Computed values

HSEsol gives the (11-20) facet of Al2CTe (No. 160) (5.4 Å film) a calculated smallest direct gap of 0.797 eV. HSE06@PBE predicts that ZnSeO4 (P2/c) has a calculated smallest direct gap of 2.233 eV. DFT (PBE) gives the (010) facet of γ-Y2Si2O7 (16.2 Å film) a calculated smallest direct gap of 4.320 eV. HSE06@PBE gives the (10-10) facet of BiBaNa (No. 189) (14.8 Å film) a calculated smallest direct gap of 0.815 eV. HSE06@PBE predicts that a two-dimensional structure of HSnPO3 (No. 9) (1 layer) has a calculated smallest direct gap of 5.225 eV. HSE06 hybrid DFT gives a two-dimensional structure of BiPTa2O4S4 (No. 8) (1 layer) a calculated smallest direct gap of 3.425 eV. HSE06 hybrid DFT gives ordered Hf0.5Ti0.5O2 (No. 12) a calculated smallest direct gap of 5.089 eV. r2SCAN meta-GGA gives Al2GaAsSb2 (No. 44) a calculated smallest direct gap of 0.924 eV.